Simulation summary

Within PET-OMat-S (machine-learned potential), Ir4 Pd3 V1 [#139] is found to have a ΔH_f of -0.10 eV per atom.